First-principles data

compound, space group, system, method, remark, result
Bi atom occupying an Mo site in amorphous Mo2C, -, unweighted average over sites, r2SCAN, a learned potential made the glass, atoms-in-molecules (AIM) charge on Bi -0.14 e; V_Bader(Bi) 20.3 Å^3; magnetic moment on Bi 0 μ_B; distance from Bi to its nearest neighbor 2.72 angstrom
InP, F-43m, "recoiling In atom, bonded to 4 P, 144-atom cell at 0 K, kicked along [0.34 0.92 -1], 49° from pointing at a bonded neighbour, on a line that passes 1.0 Å from the In atom 4.0 Å ahead", r²SCAN molecular dynamics, not checked against measurements; from the kinematics of one head-on collision with a free atom, E_min of H ions to transfer E_d (any surviving defect) 397 eV; E_min of He ions to transfer E_d (any surviving defect) 105 eV; E_min of B ions to transfer E_d (any surviving defect) 43.6 eV; E_min of F ions to transfer E_d (any surviving defect) 28.1 eV; E_min of Ar ions to transfer E_d (any surviving defect) 17.9 eV; E_min of As ions to transfer E_d (any surviving defect) 14.3 eV
"SnSSe/ZrS2 stack with the upper layer slid 1/6 of the long diagonal away from AbC CaB stacking, SnSSe uppermost in S-Sn-Se order from the bottom", -, "strain-matched to a common lattice, stacking letters run upward with anion sites capitalized, AbC AbC falls at 1/3", r²SCAN+rVV10, not checked against measurements, E − E(AbC AbC) 49.33 meV per unit cell; d_int (distance between the layers' facing atomic planes) 3.379 angstrom; electrostatic potential jump from the vacuum below to the vacuum above 365.9 mV
a regular O atom near the interface of SiO2 on 4H-SiC(1-100), -, "2.0 Å into the amorphous SiO2 from interface 1, total charge +1, reaction: among the atoms of H in a bond of the channel, a step that breaks C-H and forms O-H", r²SCAN + transition-state theory with a kT/h prefactor, one path at one site in one model; a more direct path may be much lower; the products have a lower arrangement; not checked against measurements, common logarithm of the zero-point-corrected back-reaction rate in s⁻¹ at 125 °C -3.5; common logarithm of the zero-point-corrected back-reaction rate in s⁻¹ at 400 °C 3.4
α-quartz SiO2, P3221, "Mg on Si's site next to interstitial Na, charge 0, spin 1/2, about C1 symmetry, nucleus: Na with 6 O at 2.19 to 2.46 Å, part of the defect, 2.46 Å from the atom with the most spin", DD-PBE0 on HSE06 geometries, -, ²³Na nuclear quadrupole coupling constant -5.71 MHz; integrated spin magnetization in the atom's Voronoi volume -0.004 electrons
titanium disilicide (TiSi2), "Cmcm, no. 63", "N trapped at a vacancy of Si, most stable of the nonequivalent Si vacancy sites, N with 3 Si and 2 Ti neighbors, including vacancy formation, N and Si chemical potentials set by N2 gas and pure Si", r2SCAN, not checked against measurements, solution energy without ZPE correction 1.23 eV; heat of solution with zero-point correction 1.26 eV
CHC overlayer on the Al/Cu-terminated θ-CuAl2(101) surface, -, A = 1.41 nm², rev-vdW-DF2, the surface itself rearranges, φ (coverage 5.7 nm⁻²) 4.05 eV; mean Bader charge per adsorbate at 5.7 per nm² -2.55 e; φ (coverage 8.5 nm⁻²) 3.54 eV; mean Bader charge per adsorbate at 8.5 per nm² -1.85 e; φ (coverage 12.8 nm⁻²) 3.81 eV; mean Bader charge per adsorbate at 12.8 per nm² -1.37 e
fluorine-terminated m-HfO2(-111) with a F surface density of 18.3 nm⁻², -, "reaction Hf(NH2)* + 3 F* → Hf vacancy + HfF3(NH2)(g) at a top Hf atom (originally bonded to 6 F; already out on the surface, 6.3 Å from its lattice site), rebuilt surface, 1.31 nm² simulation cell", r²SCAN+rVV10, "not checked against measurements; the surface has many rebuilt forms, and lower ones may exist; the surface is metastable, as it has a lower form", desorption energy (E_des) of the etch product 2.88 eV
tantalum (Ta), "Im-3m, no. 229", point defect Hf_Ta, PBEsol, this method missed its lab check, isotropic elastic dipole (positive for lattice expansion) 4.0 eV
gaseous Sb(OH)3, -, name: trihydroxoantimony, binary-encounter-Bethe (BEB) theory on Hartree-Fock orbitals with an ωB97M-V threshold, this method missed its lab check, σ_max (total electron-impact ionization) 8.74 Å²
hafnon (hafnium silicate), -, "Ti_Hf–La_Hf center, charge +1, spin 1, about C1 symmetry, nucleus: Si with 4 O at 1.60 to 1.64 Å, 1.64 Å from the atom with the most spin", DD-PBE0 on HSE06 geometries, the isotropic part lacks core polarization, isotropic hyperfine constant a(²⁹Si) 13.6 MHz; axial spin-dipolar term b of the ²⁹Si A-tensor (A∥ = a_iso + 2b) -0.57 MHz
amorphous oxide of Ga and Zn in the atomic ratio 2:1, -, "Ga atom (bonded to 5 O; 3.59 Å from the defect) at an O vacancy holding one H (charge +1; as H on metal; the missing O was bonded to 3 Ga; nearest metals Ga at 1.7 Å, Ga at 2.1 Å, Ga at 3.0 Å, Ga at 3.0 Å and Zn at 3.1 Å)", r2SCAN, such values missed their lab check; a learned potential made the glass, ⁷¹Ga C_Q 18.7 MHz; quadrupolar asymmetry 0.57
otherwise bare Ge(001)-(2×1), -, "reaction SiCl2* → SiCl* + Cl* (decomposition of an adsorbed fragment; the group's Cl moves to a surface Ge atom that is two bonds from its site) bridging the two atoms of one dimer (Ge and Ge), surface supercell of 2.56 nm²", HSE06-D3(BJ)//r²SCAN+rVV10, not checked against measurements, reaction energy (ΔE_rxn) 0.35 eV
RuTi, "Pm-3m, no. 221", "point defect Y_Ru, Δμ_i ≤ 0 and vacancy E_f ≥ 0 as the only bounds on the rich limits, no limits from other compounds", r2SCAN, not checked against measurements; may not be converged with the cell's size, heat of solution of bulk yttrium at the Ru-rich limit 4.77 eV; heat of solution of bulk yttrium at the Ti-rich limit 3.07 eV
Be at the coincidence interface of Cu(111) with Ru(0001), -, "one solute atom per 0.72 nm², matched at 13:12 surface cells, rotated by 16.1°, Ru strained by -2.7% and -2.7%", PBEsol, "the same calculation in r2SCAN missed its lab check; an idealized interface, with no sites tried inside the Ru; the conductor would break within itself first", "ΔW_sep per solute atom (Rice-Wang), solute on the Cu fracture surface, negative for embrittlement 0.27 eV"
Zn_i in amorphous La2O3, -, "charge state q = +1, electron chemical potential at midgap, average over the cells' most stable sites", r²SCAN+rVV10 on r²SCAN geometries, not checked against measurements; a learned potential made the glass; charge or spin leaves the guest in some cells; the glass settled further in some cells, dissolution energy relative to bulk Zn 0.40 eV; solution energy (atomic Zn reference) -1.29 eV